Compound; System; Theory; Remark; Result
AlN(10-10), with one NH2 on each top Al and one H on each top N, after replacing 6.5 NH2 per nm² by F; surface area of 0.93 nm² per cell; r2SCAN+rVV10; -; "mean net atomic charge (Bader) before modification, surface Al that gains 1 added F neighbors 2.51 e; post-modification mean Bader charge of surface Al bound to 1 added F 2.53 e; avg. Al-N back bond length, surface before modification, intact bonds, surface Al with 1 added F 1.898 Å; average length of the unbroken Al–N back bonds after surface modification, for surface Al atoms with 1 added F attached 1.889 Å"
Si0.5Ge0.5(100)-(2×1), with one H on each dimer atom, after adsorbing 1.6 HF per nm²; 1.23 nm² cell; r2SCAN+rVV10; "a rebuilt layer, which a real surface needn't reach; one random arrangement of the alloy"; "mean net atomic charge (Bader) before modification, surface Ge that gains 1 added H neighbors 0.14 e; post-modification mean Bader charge of surface Ge bound to 1 added H 0.54 e; mean length of the intact back bonds to Ge, Si before the modification (surface Ge bonded to 1 H of the added atoms) 2.425 Å; mean length of the intact back bonds to Ge, Si after the modification (surface Ge bonded to 1 H of the added atoms) 2.412 Å"
originally adsorbate-free amorphous HfO₂ following an uptake of 7.5 HBr per nm²; surface area of 1.20 nm² per cell; r2SCAN+rVV10; "a rebuilt layer, which a real surface needn't reach; one patch of a glass that a learned potential made"; "mean Bader charge of lifted surface Hf bonded to 5 Br from the added atoms, before modification 2.67 e; mean Bader charge of lifted surface Hf bonded to 5 Br from the added atoms, after modification 2.37 e; mean interatomic distance r(Hf–O) in the unmodified structure for back bonds that remain intact when surface Hf binds 5 added Br and is lifted 2.026 Å; average length of the intact Hf–O back bonds after surface modification (lifted surface Hf bonded to 5 added Br) 2.090 Å"
initially clean Ni(111) after adsorption of 14.4 Cl atoms per nm²; surface area of 0.62 nm² per cell; r2SCAN+rVV10; "a rebuilt layer, which a real surface needn't reach; its electronic state is in doubt"; "mean Bader charge of lifted surface Ni bonded to 5 Cl from the added atoms, before modification -0.04 e; mean Bader charge of lifted surface Ni bonded to 5 Cl from the added atoms, after modification 1.07 e; ⟨d_Ni–Ni⟩ of intact back bonds prior to surface modification (lifted surface Ni bearing 5 added Cl) 2.450 Å; average length of the intact Ni–Ni back bonds after surface modification, for a lifted surface Ni bonded to 5 added Cl 2.658 Å"
TiN(111), with a full layer of O in the places of the next N, after adsorbing 9.7 F per nm²; surface area of 0.93 nm² per cell; r2SCAN+rVV10; a rebuilt layer, which a real surface needn't reach; "mean Bader charge of lifted surface Ti bonded to 3 F from the added atoms, before modification 2.09 e; mean Bader charge of lifted surface Ti bonded to 3 F from the added atoms, after modification 2.42 e; mean interatomic distance r(Ti–O) in the unmodified structure for back bonds that remain intact when surface Ti binds 3 added F and is lifted 1.957 Å; average length of the intact Ti–O back bonds after surface modification (lifted surface Ti bonded to 3 added F) 1.981 Å"
pristine a-InGaZnO₄ after adsorption of 15.5 H/nm²; surface area of 1.16 nm² per cell; r2SCAN+rVV10; "a rebuilt layer, which a real surface needn't reach; electrons probably enter the slab's conduction band, so it's sensitive to the cell and method; one patch of a glass that a learned potential made"; "mean net atomic charge (Bader) before modification, surface O that gains 1 added H neighbors -1.27 e; post-modification mean Bader charge of surface O bound to 1 added H -1.29 e; mean length of the intact back bonds to Ga, In, Zn before the modification (surface O bonded to 1 H of the added atoms) 1.940 Å; mean length of the intact back bonds to Ga, In, Zn after the modification (surface O bonded to 1 H of the added atoms) 2.043 Å"
rearranged form of bare C54-TiSi2(001), after adsorbing 5.1 H per nm²; surface area of 1.57 nm² per cell; r2SCAN+rVV10; -; "mean net atomic charge (Bader) before modification, surface Ti that gains 1 added H neighbors 1.24 e; post-modification mean Bader charge of surface Ti bound to 1 added H 1.27 e; pre-modification mean length of intact back-bonds to Si and Ti at surface Ti sites that receive 1 added H 2.648 Å; mean bond distance ⟨r⟩ after surface treatment for the surviving backbonds to Si and Ti of a surface Ti atom with 1 newly attached H 2.690 Å"
initially clean Al(110) after adsorption of 13.3 N atoms per nm²; surface area of 0.90 nm² per cell; r2SCAN+rVV10; a rebuilt layer, which a real surface needn't reach; "mean net atomic charge (Bader) before modification, surface Al that gains 3 added N neighbors -0.07 e; post-modification mean Bader charge of surface Al bound to 3 added N 2.38 e; mean interatomic distance, prior to modification, along the Al–Al back bonds that stay intact, for surface Al binding 3 added N 2.793 Å; avg. Al-Al back bond length, modified surface, intact bonds, surface Al with 3 added N 3.006 Å"
NH₂/NH₃-terminated GaN(0001) (3:1, one ligand on every top Ga) after NH₂-to-F exchange at 2.9 sites/nm²; surface area of 1.05 nm² per cell; r2SCAN+rVV10; the polar slab has an unscreened field; "mean net atomic charge (Bader) before modification, surface Ga that gains 1 added F neighbors 1.68 e; post-modification mean Bader charge of surface Ga bound to 1 added F 1.77 e; avg. Ga-N back bond length, surface before modification, intact bonds, surface Ga with 1 added F 1.949 Å; average length of the unbroken Ga–N back bonds after surface modification, for surface Ga atoms with 1 added F attached 1.925 Å"
otherwise bare In₂O₃(111) slab in the bixbyite structure carrying 3.4 adsorbed HCl per nm²; surface area of 1.78 nm² per cell; r2SCAN+rVV10; -; "mean net atomic charge (Bader) before modification, surface O that gains 1 added H neighbors -1.25 e; post-modification mean Bader charge of surface O bound to 1 added H -1.27 e; avg. O-In back bond length, surface before modification, intact bonds, surface O with 1 added H 2.139 Å; average length of the unbroken O–In back bonds after surface modification, for surface O atoms with 1 added H attached 2.272 Å"
originally adsorbate-free amorphous Al₂O₃ following an uptake of 5.4 HF per nm²; surface area of 1.11 nm² per cell; r2SCAN+rVV10; "a rebuilt layer, which a real surface needn't reach; one patch of a glass that a learned potential made; the slab may be too thin"; "mean net atomic charge (Bader) before modification, surface O that gains 1 added H neighbors -1.70 e; post-modification mean Bader charge of surface O bound to 1 added H -1.51 e; avg. O-Al back bond length, surface before modification, intact bonds, surface O with 1 added H 1.727 Å; average length of the unbroken O–Al back bonds after surface modification, for surface O atoms with 1 added H attached 1.850 Å"
β-Si₃N₄(0001) with surface densities of 6.0 nm⁻² NH₂ and 6.0 nm⁻² NH, following replacement of 0.7 nm⁻² NH₂ with Cl; surface area of 1.50 nm² per cell; r2SCAN+rVV10; -; "mean net atomic charge (Bader) before modification, surface Si that gains 1 added Cl neighbors 3.22 e; post-modification mean Bader charge of surface Si bound to 1 added Cl 3.17 e; avg. Si-N back bond length, surface before modification, intact bonds, surface Si with 1 added Cl 1.723 Å; average length of the unbroken Si–N back bonds after surface modification, for surface Si atoms with 1 added Cl attached 1.708 Å"
originally bare NiO(100) in which 2.9 O per nm² were replaced by 2 Cl apiece; surface area of 1.38 nm² per cell; r2SCAN+rVV10; a rebuilt layer, which a real surface needn't reach; "mean net atomic charge (Bader) before modification, surface Ni that gains 1 added Cl neighbors 1.24 e; post-modification mean Bader charge of surface Ni bound to 1 added Cl 1.22 e; avg. Ni-O back bond length, surface before modification, intact bonds, surface Ni with 1 added Cl 2.069 Å; average length of the unbroken Ni–O back bonds after surface modification, for surface Ni atoms with 1 added Cl attached 2.058 Å"
hydroxylated monoclinic ZrO2(-111), with 4.5 bridging OH per nm², after adsorbing 6.0 HCl per nm²; 1.33 nm² cell; r2SCAN+rVV10; a rebuilt layer, which a real surface needn't reach; "mean net atomic charge (Bader) before modification, surface Zr that gains 1 added Cl neighbors 2.69 e; post-modification mean Bader charge of surface Zr bound to 1 added Cl 2.66 e; avg. Zr-O back bond length, surface before modification, intact bonds, surface Zr with 1 added Cl 2.177 Å; average length of the unbroken Zr–O back bonds after surface modification, for surface Zr atoms with 1 added Cl attached 2.159 Å"
initially bare GaAs(110), after adsorbing 1.5 Cl per nm²; 1.35 nm² cell; r2SCAN+rVV10; -; "mean net atomic charge (Bader) before modification, surface As that gains 1 added Cl neighbors -0.63 e; post-modification mean Bader charge of surface As bound to 1 added Cl -0.10 e; avg. As-Ga back bond length, surface before modification, intact bonds, surface As with 1 added Cl 2.435 Å; average length of the unbroken As–Ga back bonds after surface modification, for surface As atoms with 1 added Cl attached 2.488 Å"
a rearranged form of amorphous SiO2 with OH, after adsorbing 5.5 HF per nm²; 1.45 nm² cell; r2SCAN+rVV10; "a rebuilt layer, which a real surface needn't reach; one patch of a glass that a learned potential made"; "mean Bader charge of lifted surface Si bonded to 3 F from the added atoms, before modification 3.37 e; mean Bader charge of lifted surface Si bonded to 3 F from the added atoms, after modification 3.39 e; mean interatomic distance r(Si–O) in the unmodified structure for back bonds that remain intact when surface Si binds 3 added F and is lifted 1.620 Å; average length of the intact Si–O back bonds after surface modification (lifted surface Si bonded to 3 added F) 1.656 Å"